Relaxed structures from a DFT study of interstitial O near the interface of amorphous ZrO2 on amorphous Al2O3

They can include metastable forms and reference structures, such as a clean host or a free molecule. Learned potentials proposed many of the starting structures, and made any amorphous part.

A periodic cell (Al52O159Zr40, charge -2), relaxed in r2SCAN:
251
Lattice="11 0 0 0 11 0 0 0 23.5601" pbc="T T T"
Al 7.717 5.657 0.013
O 0.682 4.479 0.106
Al 3.266 7.105 0.061
Zr 0.008 6.526 0.151
Zr 4.596 2.247 0.428
Zr 1.074 9.435 0.366
O 2.273 0.12 0.542
O 9.581 3.073 0.49
O 3.711 5.377 0.512
O 7.074 7.199 0.564
Zr 8.086 1.777 0.795
O 10.066 8.242 1.043
Zr 4.434 9.967 1.002
Zr 8.025 8.882 1.06
O 1.649 7.52 1.239
O 4.356 7.739 1.394
O 8.555 10.921 1.401
O 0.809 1.901 1.639
O 7.427 4.913 1.626
O 6.266 9.777 1.719
Zr 5.337 5.767 1.887
O 4.292 1.05 1.973
O 4.971 3.662 1.996
O 10.236 5.816 2.098
Zr 10.947 3.766 2.156
O 0.73 9.76 2.366
O 6.886 1.604 2.496
O 3.297 9.838 2.665
Zr 2.041 0.56 2.754
O 1.603 4.266 3.003
Zr 10.623 7.971 3.064
O 8.453 8.907 3.115
Zr 2.955 7.887 3.226
O 3.907 6.1 3.355
O 6.607 6.62 3.399
Zr 7.316 10.782 3.386
Zr 8.228 5.254 3.482
Zr 5.143 2.379 3.603
O 9.447 3.488 3.566
O 1.266 6.947 3.871
O 3.264 1.566 4.098
O 8.97 0.573 4.282
O 6.913 3.857 4.278
O 0.94 0.678 4.446
O 9.373 6.881 4.38
O 6.083 9.562 4.488
Zr 2.581 4.958 4.574
O 4.353 3.904 4.715
Zr 7.439 7.922 4.91
O 10.962 8.873 4.926
O 6.422 1.384 5.009
Zr 8.334 2.385 5.108
O 3.442 8.394 5.095
O 1.71 3.35 5.549
Zr 10.399 10.727 5.553
O 7.508 5.927 5.74
O 8.595 9.365 5.788
Zr 2.312 1.382 5.961
Zr 5.767 4.759 6.04
Zr 10.869 7.043 6.075
O 10.159 5.013 6.184
O 1.575 5.859 6.194
Zr 4.744 9.388 6.202
O 4.147 0.378 6.274
O 10.036 1.845 6.333
O 4.144 5.93 6.504
O 6.436 8.282 6.663
O 7.69 3.37 6.754
O 1.308 10.809 6.752
O 4.834 3.232 7.212
Zr 0.699 4.034 7.203
O 7.717 0.782 7.308
Zr 5.689 1.36 7.439
O 1.092 8.058 7.453
Zr 8.516 5.12 7.565
O 9.939 10.362 7.583
O 9.581 7.017 7.687
Zr 7.811 9.675 7.662
O 1.738 2.337 7.834
Zr 2.821 6.859 7.768
O 6.423 5.221 8.018
O 3.72 8.722 7.996
O 5.815 10.328 8.008
Zr 9.369 1.504 8.318
O 10.008 3.656 8.412
Zr 0.764 9.852 8.448
O 1.498 5.373 8.574
O 3.954 0.93 8.857
Zr 5.077 4.164 9.084
O 6.146 2.332 9.23
O 8.021 8.496 9.24
O 0.102 0.877 9.375
O 4.085 6.025 9.468
O 8.59 5.458 9.626
Zr 4.309 10.011 9.614
Zr 2.26 1.748 9.759
O 3.178 3.638 9.844
O 8.66 10.817 9.752
Zr 9.512 7.316 9.88
O 2.175 10.373 9.869
O 10.976 8.787 10.066
O 8.815 2.29 10.151
O 5.726 8.495 10.22
O 2.212 7.379 10.254
Zr 2.041 5.311 10.545
O 0.743 3.652 10.689
Zr 9.606 4.008 10.688
O 5.842 10.902 10.759
Zr 7.456 9.65 11.019
O 5.672 4.014 11.09
O 10.718 6.022 11.114
Zr 4.514 7.228 11.112
Zr 10.06 0.683 11.24
Zr 5.733 1.833 11.177
O 3.785 1.574 11.42
O 3.616 9.046 11.5
O 8.594 7.899 11.623
Zr 1.521 8.94 11.573
O 1.336 1.363 11.673
O 8.244 0.345 12.168
O 3.222 5.891 12.221
O 6.242 6.528 12.202
O 8.314 4.42 12.259
Al 6.579 4.794 12.329
O 10.154 2.414 12.372
Al 0.822 3.011 12.374
O 10.872 10.165 12.368
Al 2.755 1.181 12.84
Al 10.763 6.245 12.892
O 6.486 2.143 13.028
O 1.126 7.42 13.023
Al 7.599 7.408 13.075
O 6.972 9.122 13.093
O 0.594 4.681 13.207
O 2.104 10.437 13.375
O 2.215 2.852 13.507
Al 8.131 1.269 13.686
O 9.116 6.329 13.726
O 4.234 0.623 13.795
Al 2.738 6.589 13.805
O 6.637 4.605 14.1
O 3.545 8.167 14.147
Al 0.297 10.644 14.082
Al 8.43 4.533 14.197
Al 5.579 1.524 14.421
Al 3.571 9.996 14.402
O 9.57 0.424 14.509
O 8.684 2.784 14.547
O 4.39 5.847 14.664
O 6.921 0.45 14.807
Al 1.496 4.055 14.796
Al 6.856 9.662 14.784
O 6.773 7.358 14.895
O 0.835 1.203 14.999
Al 10.223 2.111 15.243
O 1.937 5.796 15.224
Al 4.911 7.526 15.173
Al 5.393 4.594 15.327
O 0.008 9.508 15.361
O 5.17 9.473 15.429
O 10.829 3.839 15.526
O 5.191 2.791 15.616
O 8.273 9.185 15.767
O 3.07 10.81 15.926
O 8.429 5.179 15.99
O 2.362 3.17 16.137
Al 8.204 7.355 16.068
Al 2.162 1.326 16.181
Al 9.403 10.542 16.301
O 9.956 7.06 16.431
Al 10.231 5.187 16.629
Al 0.038 8.433 16.709
O 9.888 1.353 16.789
O 4.281 7.326 16.832
Al 2.262 6.232 16.967
O 5.84 4.884 17.073
Al 4.33 10.286 17.152
O 1.612 7.88 17.349
Al 5.511 2.371 17.372
Al 7.624 4.665 17.518
O 0.72 5.479 17.538
O 5.285 0.698 17.567
O 7.248 2.848 17.577
O 7.327 7.153 17.647
O 8 0.035 17.695
O 10.31 9.748 17.718
Al 8.552 1.68 17.809
O 2.452 1.527 17.898
Al 2.493 3.365 17.934
Al 5.58 7.601 17.971
O 9.57 4.387 18.146
O 3.172 5.139 18.05
O 5.513 9.318 18.156
O 2.949 10.051 18.361
O 4.383 3.141 18.598
Al 4.875 4.962 18.632
Al 6.848 10.298 18.779
Al 2.101 8.646 18.862
O 1.132 3.516 19.128
Al 0.132 5.021 19.209
O 7.578 5.134 19.257
O 5.259 6.576 19.341
Al 10.626 10.38 19.339
Al 2.646 0.486 19.41
O 9.117 2.082 19.395
Al 7.973 6.995 19.422
O 7.622 8.895 19.629
O 0.819 0.606 19.706
O 9.691 6.887 19.657
Al 8.775 3.865 19.806
O 0.621 8.983 19.782
O 1.09 6.234 20.149
O 6.659 0.43 20.239
O 3.001 7.917 20.162
Al 0.945 2.266 20.367
O 2.703 1.972 20.451
O 5.301 4.435 20.454
O 9.411 10.777 20.543
Al 3.929 3.194 20.555
Al 10.977 7.557 20.584
Al 8.207 1.281 20.721
O 10.228 4.263 20.748
O 3.705 10.62 20.731
Al 2.659 6.296 20.988
O 7.79 3.058 21.076
O 7.213 7.004 21.126
Al 5.694 6.091 21.162
O 2.931 4.506 21.315
Al 7.211 8.741 21.337
Al 5.229 0.287 21.417
Al 3.927 8.871 21.368
O 5.023 2.217 21.569
O 5.62 9.372 21.684
Al 6.319 3.475 21.839
O 4.288 6.942 21.917
O 0.388 2.376 22.07
O 0.042 8.059 22.291
Al 9.478 10.602 22.291
O 8.399 0.978 22.474
Al 10.304 3.835 22.538
O 6.365 5.089 22.583
O 1.916 6.329 22.636
O 8.355 9.268 22.575
O 9.365 5.485 22.949
O 3.078 8.905 23.023
Al 2.446 4.521 23.092
O 0.003 10.932 23.061
O 5.057 0.354 23.202
O 2.712 2.747 23.412
Al 1.218 1.502 23.47
O 6.531 2.709 23.483

A periodic cell (Al52O159Zr40, charge -2), relaxed in r2SCAN:
251
Lattice="11 0 0 0 11 0 0 0 23.5601" pbc="T T T"
O 0.712 4.498 0.13
Al 3.287 7.146 0.096
Zr 0.039 6.549 0.187
Zr 4.633 2.245 0.415
Zr 1.118 9.468 0.367
O 9.585 3.093 0.497
O 3.743 5.417 0.549
O 7.113 7.256 0.504
O 2.335 0.143 0.581
Zr 8.121 1.773 0.829
O 8.852 10.886 0.966
O 10.114 8.269 1.08
Zr 8.05 8.931 1.083
Zr 4.507 9.996 1.073
O 1.72 7.566 1.234
O 4.415 7.786 1.42
O 0.844 1.934 1.636
O 7.415 4.979 1.597
O 6.379 9.913 1.76
Zr 5.364 5.802 1.9
O 4.356 1.062 1.987
O 4.993 3.651 1.993
O 10.245 5.827 2.083
Zr 10.986 3.801 2.153
O 0.776 9.817 2.387
O 6.982 1.53 2.562
O 3.353 9.875 2.741
Zr 2.063 0.592 2.76
O 1.603 4.301 3.073
Zr 10.655 8.049 3.093
O 8.482 9.01 3.134
Zr 3.003 7.927 3.274
Zr 8.253 5.329 3.434
O 3.942 6.128 3.383
O 6.646 6.715 3.37
O 9.45 3.576 3.52
Zr 5.177 2.376 3.572
Zr 7.327 10.746 3.658
O 1.289 7.068 3.818
O 9.095 0.791 4.09
O 3.277 1.583 4.104
O 6.878 3.854 4.189
O 9.376 6.915 4.307
O 5.901 9.518 4.438
O 0.951 0.769 4.454
Zr 2.602 5.016 4.631
O 4.337 3.864 4.689
Zr 8.36 2.503 5.001
Zr 7.494 7.92 4.972
O 10.775 8.961 4.981
O 6.501 1.373 5.115
O 3.329 8.333 5.247
O 8.211 9.966 5.532
Zr 10.358 10.87 5.483
O 7.47 5.869 5.598
O 1.73 3.446 5.678
Zr 2.307 1.474 5.974
Zr 5.769 4.724 5.954
O 10.044 5.034 6.107
O 1.456 5.956 6.133
Zr 4.694 9.489 6.145
Zr 10.643 7.149 6.199
O 4.118 0.493 6.321
O 9.963 1.909 6.277
O 4.074 5.883 6.353
O 6.318 8.308 6.62
O 7.655 3.402 6.731
O 8.753 7.778 6.798
O 1.269 10.941 6.779
O 4.846 3.277 7.22
Zr 0.648 4.24 7.245
O 1.071 8.17 7.38
Zr 5.764 1.438 7.472
Zr 8.483 5.222 7.531
Zr 2.814 6.965 7.517
Zr 7.774 9.617 7.53
O 9.895 10.413 7.531
O 7.755 0.772 7.764
O 1.548 2.396 7.949
O 6.391 5.359 7.895
O 5.783 10.351 7.909
O 3.707 8.772 7.994
O 10.253 6.417 8.179
Zr 9.511 1.59 8.266
O 9.947 3.708 8.427
Zr 0.738 9.888 8.429
O 1.812 5.403 8.483
O 4.046 1.047 8.934
Zr 5.146 4.282 9.046
O 6.213 2.478 9.225
O 8.392 9.113 9.427
O 10.954 0.713 9.523
O 4.173 6.094 9.517
Zr 4.324 10.065 9.548
O 8.403 5.515 9.656
Zr 2.266 1.812 9.773
O 3.298 3.621 9.834
O 2.196 10.467 9.806
Zr 9.55 7.333 9.924
O 0.068 8.729 10.051
O 8.92 2.165 10.164
O 5.789 8.515 10.189
O 2.274 7.401 10.368
Zr 2.202 5.332 10.466
O 0.852 3.745 10.628
Zr 9.545 4.063 10.621
O 5.908 10.97 10.654
Zr 5.612 1.897 11.083
O 5.626 4.054 11.097
Zr 4.489 7.302 11.137
O 10.614 6.027 11.155
Zr 7.344 9.576 11.155
Zr 10.196 0.863 11.469
O 3.716 1.559 11.481
O 3.673 9.168 11.463
Zr 1.561 8.97 11.56
O 1.294 1.456 11.749
O 8.498 7.847 11.651
O 8.253 0.301 11.949
O 8.255 4.463 12.211
O 3.266 5.895 12.234
O 6.184 6.577 12.244
O 10.189 2.747 12.282
Al 6.534 4.848 12.303
O 10.944 10.111 12.32
Al 0.892 3.201 12.355
Al 2.731 1.221 12.923
O 6.473 2.083 12.928
Al 10.777 6.285 12.913
Al 7.573 7.369 13.131
O 1.133 7.466 13.052
O 0.693 4.79 13.248
O 6.946 9.111 13.158
O 2.105 10.475 13.418
Al 8.11 1.324 13.517
O 2.22 2.901 13.548
O 9.118 6.327 13.743
Al 2.73 6.592 13.808
O 4.231 0.649 13.864
O 9.814 0.743 13.881
O 6.615 4.624 14.068
Al 8.405 4.55 14.149
O 3.562 8.186 14.13
Al 0.312 10.669 14.075
Al 5.624 1.532 14.402
Al 3.574 10.013 14.433
O 8.634 2.815 14.475
O 7.025 0.463 14.73
O 4.378 5.869 14.684
Al 1.523 4.078 14.846
Al 6.851 9.69 14.832
O 6.774 7.333 14.915
O 0.853 1.196 15.086
Al 10.216 2.119 15.094
Al 4.908 7.536 15.184
Al 5.392 4.616 15.314
O 1.948 5.826 15.268
O 5.179 9.492 15.444
O 10.816 9.647 15.439
O 10.826 3.826 15.505
O 5.218 2.821 15.562
O 8.229 9.18 15.825
O 8.422 5.207 15.977
O 3.029 10.755 15.966
Al 8.201 7.309 16.08
Al 2.181 1.315 16.232
O 2.385 3.177 16.175
O 9.97 7.083 16.417
O 9.64 1.219 16.51
Al 10.234 5.182 16.618
Al 9.319 10.42 16.559
Al 0.037 8.463 16.735
O 4.299 7.373 16.851
Al 2.251 6.249 17.003
O 5.838 4.888 17.065
Al 4.329 10.286 17.175
Al 5.486 2.403 17.329
O 5.255 0.734 17.416
O 1.61 7.915 17.364
O 7.232 2.841 17.538
Al 7.625 4.649 17.498
O 0.704 5.499 17.55
Al 8.505 1.656 17.747
O 7.341 7.167 17.663
O 7.997 10.983 17.793
O 2.453 1.529 17.941
O 10.319 9.703 17.867
Al 2.512 3.372 17.969
Al 5.599 7.622 17.995
O 9.566 4.35 18.101
O 3.176 5.165 18.075
O 5.534 9.345 18.2
O 2.966 10.06 18.404
O 4.386 3.151 18.584
Al 4.884 4.971 18.64
Al 2.111 8.657 18.9
Al 6.892 10.222 18.891
O 1.136 3.537 19.139
Al 0.127 5.051 19.231
O 7.601 5.123 19.226
O 9.143 2.037 19.312
O 5.283 6.582 19.349
Al 8.013 6.953 19.433
Al 2.656 0.493 19.455
Al 10.636 10.37 19.513
O 9.746 6.826 19.648
O 7.697 8.845 19.672
O 0.832 0.618 19.753
Al 8.791 3.829 19.755
O 0.659 8.975 19.866
O 6.669 0.424 20.235
O 1.123 6.229 20.177
O 3.038 7.918 20.172
Al 0.96 2.294 20.39
O 5.315 4.434 20.442
O 2.72 1.996 20.469
Al 3.953 3.205 20.587
Al 10.997 7.535 20.626
Al 8.247 1.26 20.695
O 10.22 4.238 20.733
O 9.428 10.8 20.696
O 3.728 10.634 20.761
O 7.769 3.039 20.971
Al 2.693 6.306 21.015
O 7.253 6.955 21.131
Al 5.71 6.079 21.167
O 2.967 4.519 21.345
Al 5.267 0.276 21.433
Al 7.258 8.689 21.382
Al 3.961 8.875 21.386
O 5.048 2.218 21.594
O 5.665 9.363 21.645
Al 6.366 3.456 21.845
O 4.323 6.95 21.933
O 0.424 2.424 22.091
O 0.063 8.042 22.322
O 8.334 1.1 22.45
Al 10.322 3.858 22.549
O 6.388 5.075 22.572
O 8.377 9.245 22.583
Al 9.402 10.706 22.567
O 1.953 6.342 22.66
O 9.399 5.503 22.938
O 3.128 8.934 23.038
O 0.105 10.972 23.013
Al 2.48 4.547 23.121
O 5.097 0.337 23.215
O 2.752 2.77 23.426
Al 1.251 1.509 23.47
O 6.568 2.726 23.51
Al 7.737 5.703 23.535

A periodic cell (Al52O159Zr40), relaxed in r2SCAN:
251
Lattice="11 0 0 0 11 0 0 0 23.5601" pbc="T T T"
O 0.684 4.493 0.127
Al 3.27 7.119 0.067
Zr 0.012 6.543 0.157
Zr 4.604 2.244 0.399
Zr 1.103 9.445 0.365
O 9.581 3.08 0.502
O 3.715 5.389 0.53
O 7.075 7.237 0.519
O 2.292 0.133 0.554
Zr 8.105 1.773 0.815
Zr 4.479 9.966 1.017
O 10.093 8.27 1.055
Zr 8.032 8.898 1.064
O 1.664 7.535 1.25
O 4.376 7.758 1.389
O 8.597 10.923 1.431
O 0.821 1.91 1.645
O 7.431 4.964 1.567
O 6.306 9.799 1.747
Zr 5.33 5.763 1.857
O 4.316 1.06 1.965
O 4.999 3.645 1.973
O 10.19 5.845 2.112
Zr 10.988 3.769 2.152
O 0.76 9.782 2.391
O 6.931 1.579 2.58
Zr 2.057 0.569 2.747
O 3.329 9.859 2.677
O 1.604 4.304 3.016
Zr 10.64 8.032 3.066
O 8.492 8.914 3.118
Zr 2.975 7.924 3.23
Zr 8.306 5.331 3.343
O 3.919 6.129 3.327
O 6.639 6.656 3.408
Zr 7.436 10.76 3.448
Zr 5.154 2.34 3.556
O 9.479 3.582 3.582
O 1.263 7.035 3.883
O 3.282 1.548 4.099
O 9.037 0.769 4.231
O 6.96 3.94 4.208
O 0.945 0.754 4.449
O 9.369 6.937 4.41
O 6.05 9.585 4.452
O 4.362 3.882 4.61
Zr 2.61 5.026 4.593
Zr 7.438 7.928 4.896
O 10.905 8.962 4.961
Zr 8.324 2.527 5.076
O 3.424 8.437 5.133
O 6.455 1.501 5.176
Zr 10.396 10.839 5.526
O 1.784 3.413 5.625
O 8.473 9.669 5.641
O 7.457 6.019 5.833
Zr 5.744 4.736 5.873
Zr 2.322 1.426 5.958
Zr 10.853 7.173 6.097
Zr 4.762 9.497 6.144
O 1.505 5.93 6.159
O 3.963 5.896 6.173
O 4.134 0.46 6.306
O 10.002 2.001 6.298
O 10.162 5.163 6.297
O 6.488 8.37 6.665
O 7.56 3.575 6.776
O 1.282 10.883 6.763
O 4.836 3.321 7.177
Zr 0.742 4.132 7.226
Zr 5.752 1.482 7.452
Zr 8.542 5.264 7.547
O 1.126 8.102 7.458
O 7.792 0.856 7.63
Zr 2.883 6.906 7.6
O 9.393 7.364 7.637
Zr 7.807 9.735 7.579
O 9.935 10.473 7.589
O 5.618 5.803 7.718
O 1.599 2.341 7.91
O 5.822 10.41 7.922
O 3.769 8.744 7.956
Zr 9.58 1.609 8.282
O 10.028 3.702 8.425
O 1.567 5.476 8.54
Zr 0.784 9.891 8.465
O 6.697 5.638 8.68
O 4.021 1.057 8.904
Zr 5.018 4.282 9.056
O 6.175 2.506 9.215
O 0.037 0.756 9.541
O 3.969 6.104 9.527
O 8.387 9.303 9.492
Zr 4.341 10.076 9.543
O 8.82 5.602 9.57
Zr 2.271 1.8 9.798
O 3.213 3.671 9.82
O 2.231 10.463 9.812
Zr 9.513 7.498 9.939
O 0.065 8.792 10.064
O 8.95 2.175 10.15
O 5.779 8.531 10.174
O 2.236 7.484 10.402
Zr 2.07 5.427 10.537
Zr 9.646 4.048 10.642
O 5.88 0.004 10.654
O 0.824 3.726 10.655
Zr 5.631 1.943 11.105
O 5.559 4.076 11.114
O 10.751 6.123 11.128
Zr 4.473 7.312 11.132
Zr 7.288 9.638 11.197
Zr 10.204 0.856 11.49
O 3.724 1.599 11.467
O 3.704 9.186 11.485
O 8.484 7.871 11.613
Zr 1.584 9.001 11.63
O 1.312 1.447 11.772
O 8.241 0.344 11.955
O 8.26 4.485 12.135
O 3.249 5.934 12.236
O 6.19 6.6 12.221
O 10.202 2.733 12.308
Al 6.534 4.865 12.279
O 10.945 10.12 12.338
Al 0.911 3.185 12.383
Al 2.76 1.232 12.929
O 6.486 2.115 12.94
Al 10.813 6.313 12.906
Al 7.575 7.372 13.134
O 1.155 7.501 13.1
O 0.714 4.801 13.223
O 6.977 9.121 13.178
O 2.122 10.484 13.423
Al 8.121 1.352 13.53
O 2.243 2.906 13.562
O 9.13 6.332 13.696
O 4.261 0.65 13.842
Al 2.76 6.61 13.835
O 9.819 0.753 13.886
O 6.635 4.647 14.043
Al 8.419 4.573 14.138
O 3.587 8.203 14.139
Al 0.325 10.692 14.088
Al 5.635 1.547 14.41
Al 3.598 10.024 14.439
O 8.65 2.842 14.467
O 7.039 0.482 14.735
O 4.397 5.884 14.678
Al 1.543 4.086 14.853
O 6.792 7.33 14.914
Al 6.867 9.712 14.85
O 0.859 1.208 15.094
Al 10.224 2.134 15.102
Al 4.931 7.548 15.196
Al 5.418 4.633 15.305
O 1.965 5.827 15.271
O 10.819 9.649 15.416
O 10.84 3.839 15.493
O 5.199 9.505 15.456
O 5.229 2.84 15.558
O 8.235 9.184 15.836
O 8.429 5.216 15.97
O 3.056 10.783 15.961
Al 8.207 7.315 16.095
Al 2.193 1.329 16.236
O 2.398 3.187 16.182
O 9.982 7.081 16.391
O 9.639 1.228 16.515
Al 9.329 10.425 16.547
Al 10.239 5.187 16.611
Al 0.056 8.454 16.693
O 4.325 7.376 16.86
Al 2.254 6.244 17.007
O 5.85 4.893 17.066
Al 4.35 10.302 17.176
Al 5.492 2.422 17.326
O 1.625 7.915 17.341
O 5.274 0.751 17.424
O 7.238 2.849 17.539
Al 7.639 4.655 17.504
O 0.708 5.496 17.547
O 7.355 7.162 17.679
Al 8.5 1.655 17.755
O 10.339 9.687 17.826
O 8.02 10.974 17.815
O 2.461 1.536 17.945
Al 2.517 3.38 17.972
Al 5.614 7.634 18.009
O 9.565 4.363 18.106
O 3.181 5.178 18.093
O 5.545 9.358 18.211
O 2.975 10.064 18.393
O 4.387 3.16 18.59
Al 4.895 4.981 18.637
Al 2.13 8.652 18.875
Al 6.907 10.22 18.909
O 1.138 3.534 19.139
Al 0.125 5.041 19.22
O 7.595 5.108 19.249
O 9.112 2.052 19.331
Al 2.663 0.494 19.447
O 5.311 6.587 19.366
Al 10.676 10.364 19.428
Al 7.997 6.94 19.459
O 0.835 0.619 19.744
O 9.728 6.836 19.655
O 7.658 8.822 19.712
Al 8.79 3.83 19.775
O 0.676 8.976 19.845
O 1.112 6.227 20.162
O 3.042 7.902 20.153
O 6.68 0.413 20.273
Al 0.965 2.293 20.386
O 5.322 4.427 20.448
O 2.719 1.986 20.477
Al 3.95 3.202 20.567
Al 10.998 7.538 20.597
O 9.424 10.775 20.572
Al 8.238 1.271 20.72
O 10.227 4.239 20.736
O 3.727 10.62 20.756
Al 2.678 6.294 20.994
O 7.813 3.037 21.062
Al 5.692 6.072 21.178
O 7.256 6.931 21.193
O 2.957 4.512 21.335
Al 5.252 0.274 21.435
Al 7.226 8.67 21.416
Al 3.942 8.864 21.376
O 5.038 2.213 21.583
O 5.641 9.347 21.702
Al 6.348 3.454 21.841
O 4.299 6.94 21.935
O 0.396 2.391 22.086
O 0.038 8.054 22.301
Al 9.493 10.61 22.321
O 8.421 0.987 22.492
Al 10.302 3.84 22.542
O 6.331 5.059 22.603
O 1.923 6.335 22.646
O 8.38 9.27 22.601
O 9.38 5.495 22.936
O 3.082 8.912 23.025
Al 2.45 4.531 23.102
O 0.028 10.939 23.069
O 5.088 0.345 23.213
O 2.716 2.758 23.422
Al 1.23 1.51 23.472
O 6.556 2.689 23.495
Al 7.712 5.703 23.497
